Computed values

WC predicts that TaCrBa2O6 (Fm-3m) (remark: not the ground state; doubtful: it includes the strain energy of another functional's geometry) has a formation energy from the elements of -2.85 eV/atom. r2SCAN+D3(BJ) predicts that Au2BrI (P-421m) has a formation energy from the elements of -0.24 eV/atom. AM05 predicts that InAuY2 (P4/mmm) has a formation energy from the elements of -0.69 eV/atom. HSE06 hybrid DFT gives WZrSeTe3 (P3m1) (remark: doubtful: it includes the strain energy of another functional's geometry) a formation energy from the elements of -0.61 eV/atom. HSE06 hybrid DFT gives Al2Ga2Ca2Se3S5 (P1) a formation energy from the elements of -1.30 eV/atom. PET-OMAD-S (machine-learned potential) gives AlBAsSb (R3m) a formation energy from the elements of 0.33 eV/atom. r2SCAN meta-GGA gives PbSn2Au3 (R32) a formation energy from the elements of -0.12 eV/atom. vdW-DF-cx predicts that AuScSe2 (R-3m) has a formation energy from the elements of -0.96 eV/atom. TM predicts that Sn2Ga4TeS (I-4) has a formation energy from the elements of -0.13 eV/atom. r2SCAN+rVV10 gives Ca3BaO4 (Cmmm) (remark: doubtful: it includes the strain energy of another functional's geometry) a formation energy from the elements of -3.09 eV/atom. DFT-LDA gives Ba2SbAsO6 (Fm-3m) a formation energy from the elements of -2.37 eV/atom. HSE06 hybrid DFT gives Ti2Ru3RhAl2 (P4/mmm) a formation energy from the elements of -1.11 eV/atom.